ωB97X-D3(BJ) run on gaseous Me2SO2⁺, doublet, cation of: dimethyl sulfone finished: Hirshfeld charge on each CH₃ group = 0.30 e, Hirshfeld charge q(S) = 0.58 e, lowest O Hirshfeld atomic charge = -0.20 e, Hirshfeld charge of the most positive oxygen atom = 0.03 e, sum of Hirshfeld atomic spin populations within each CH₃ group = 0.07, spin population (Hirshfeld) of the sulfur atom = 0.07
PBEsol (partly with r2SCAN force constants) + T-matrix and Boltzmann transport run on wurtzite InN, point defect O_{N}, charge +1, no free-carrier scattering, 1e20 defects/cm³ (remark: the same calculation in r2SCAN missed its lab check on dopants that give free carriers; the defect's scattering is probably a little low; the host's gap nearly or wholly closes in this functional) finished: average phonon-defect scattering rate at 0.5 THz due to force-constant changes only = 0.0015 ns⁻¹, average phonon-defect scattering rate at 1 THz due to force-constant changes only = 0.033 ns⁻¹, average phonon-defect scattering rate at 1.5 THz due to force-constant changes only = 0.22 ns⁻¹, average phonon-defect scattering rate at 2 THz due to force-constant changes only = 1.0 ns⁻¹, average phonon-defect scattering rate at 3 THz due to force-constant changes only = 8.1 ns⁻¹, average phonon-defect scattering rate at 4 THz due to force-constant changes only = 6.1 ns⁻¹
r²SCAN run on a-InGaZnO₄ model prepared by cooling at 270 K/ps, In atom (bonded to 5 O; to 6 O without the defect; 2.71 Å from the defect) at an O vacancy holding two H (charge +2; as one H on metal and a hydroxyl; the missing O was bonded to 1 In, 1 Ga and 2 Zn; nearest metals Ga at 1.8 Å, Zn at 2.1 Å, In at 2.3 Å, Zn at 2.5 Å and Zn at 3.3 Å) (remark: not checked against measurements; a learned potential made the glass; without the cell's charged background, about 0.2 eV higher per unit of positive charge; with the core hole its sign may differ) finished: initial-state contribution to the In 1s binding energy shift from the average over In atoms in the defect-free film = 0.29 eV, In 1s BE shift (initial state only, same atom, defective minus pristine) = 0.28 eV
r2SCAN-D4//ωB97X-D3(BJ) run on the gas-phase ligand exchange Pt(CH3)3Cp + BH3 → PtH(CH3)2Cp + BH2CH3 (remark: not checked against measurements) finished: heat of reaction ΔH at 298 K = -72.4 kJ/mol